First-principles data

wurtzite ZnO (P63mc), Li on Zn's site next to a vacancy of O, in its lowest form at each charge; r2SCAN (remark: not checked against measurements); lowest diagonal component of the elastic dipole tensor in its principal axes, for charge state -1 and a Fermi level at the valence band edge (positive if it swells the crystal): -12.2 eV; middle eigenvalue of the elastic dipole tensor, charge state -1, E_F at the valence band maximum (positive for lattice expansion): -11.9 eV; maximum eigenvalue of the elastic dipole tensor P_ij for q = -1 and E_F = E_VBM (positive = expansive): -7.8 eV